Simulation summary

Compound  Symmetry  Theory  Result
K6WAs4  P63mc  r²SCAN+rVV10  Bader volume averaged over K sites 23.6 Å³; Bader volume averaged over W sites 19.7 Å³; Bader volume averaged over As sites 47.1 Å³
triclinic C16H13ClN2S  P-1, No. 2  r²SCAN+rVV10  Bader volume averaged over C sites 9.4 Å³; Bader volume averaged over H sites 6.6 Å³; Bader volume averaged over N sites 19.2 Å³; Bader volume averaged over S sites 25.4 Å³; Bader volume averaged over Cl sites 30.5 Å³
beta-Cd3TeO6  -  r²SCAN  band-gap shift per unit pressure 39.3 meV/GPa; computed hydrostatic deformation potential of the gap (dE_g/dlnV) -4.95 eV; computed a_V (lowest direct gap) -3.79 eV; bulk modulus under hydrostatic loading 126 GPa
monoclinic RbHgInBr4  C2/m, No. 12  r²SCAN+rVV10  average net Bader charge per Rb atom 0.87 e; average net Bader charge per Hg atom 0.01 e; average net Bader charge per In atom 1.42 e; average net Bader charge per Br atom -0.58 e